First-principles data

At the r²SCAN+rVV10 level, Pnma NiGe(001) on Cmcm HfGe2(010) shows a W_sep of 2.67 J m⁻², a smallest cross-interface atomic separation of 2.42 Å and a contact potential difference (CPD) of 0.618 eV. At the r²SCAN+rVV10 level, the HfTe2–single-layer arsenene interface shows an unrelaxed work of separation W_sep of 0.227 J m⁻², a monolayer–substrate separation of 3.59 Å, a contact work function of 4.88 eV and a change in E_vac after adding the 2D layer of -0.0330 eV. At the HSE06 + spin-orbit coupling level, the interface of Al0.5625Ga0.4375As with InP on In0.75Ga0.25P(001) shows an electron barrier from the first layer into the second layer of -0.487 eV, a hole barrier from the first layer into the second layer of 0.130 eV, a calculated energy gap of the first layer of 1.77 eV and a calculated energy gap of the second layer of 1.41 eV. At the r²SCAN+rVV10 level, a film of LiZn(111) on hexagonal Co(0001) shows a W_sep of 2.40 J m⁻², a smallest cross-interface atomic separation of 2.45 Å and a contact potential difference (CPD) of -2.11 eV. At the r²SCAN+rVV10 level, a film of rhombohedral LaAlO3(11-20) on CuGaSe2(110), coincidence cell 2 shows a W_sep of 1.33 J m⁻², a smallest cross-interface atomic separation of 1.88 Å and a dipole-induced potential shift at the interface of -1.58 eV. According to r²SCAN+rVV10, Pnma TiSi(210) on Fm-3m TiC(100) has a W_sep of 2.10 J m⁻², a smallest cross-interface atomic separation of 1.90 Å and a contact potential difference (CPD) of -0.196 eV. At the r²SCAN+rVV10 level, Fm-3m TaC(100) on P4/nmm BiOCl(001) shows a smallest cross-interface atomic separation of 3.00 Å and a dipole-induced potential shift at the interface of -0.878 eV. At the r²SCAN+rVV10 with HSE06 band edges level, the TiSe(10-10)/AlGaAs2(100) [zincblende (110)] interface (remark: this method failed a lab check: a barrier's change between two metals on one substrate) shows an n-type Schottky barrier of 1.03 eV and a p-type Schottky barrier of 0.721 eV. According to r²SCAN+rVV10, Pt(111) on orthorhombic perovskite-type NaTaO3(010) has an equilibrium interfacial distance d_0 of 2.26 Å. According to r²SCAN+rVV10, Bi(0001) on NbC(110) (rock salt structure) has a W_sep of 1.26 J m⁻², a wetting angle θ of 0 deg and an equilibrium interfacial distance d_0 of 2.32 Å. At the r²SCAN+rVV10 with HSE06 band edges level, a Mo0.75W0.25S2/MoS2 heterobilayer shows an electron barrier from the bottom layer into the top layer of 0.0828 eV. According to r²SCAN+rVV10 with HSE06 band edges, a Te3SeO8(001)/CaCrO4(100) heterostructure has a hole barrier from the film into the substrate of 0.728 eV and an electron barrier from the substrate into the film of 1.08 eV.